DFT results

formula; symmetry; system; theory; result
2H-tungsten diselenide; -; Sn_W; HSE06; "shortest Sn–Se separation, defect charge -2 2.61 angstrom; Sn off-site displacement, q = -2 0.05 angstrom"
monoclinic As2Se3; P21/c; Sn on As's site, on the 4e site with 3 Se neighbours at a mean 2.42 Å; DD-RSH-CAM; "shortest Sn–Se separation, defect charge +1 2.54 angstrom; Sn off-site displacement, q = +1 0.42 angstrom; shortest Sn–Se separation, defect charge 0 2.61 angstrom; Sn off-site displacement, q = 0 0.12 angstrom; shortest Sn–Se separation, defect charge -1 2.68 angstrom; Sn off-site displacement, q = -1 0.35 angstrom"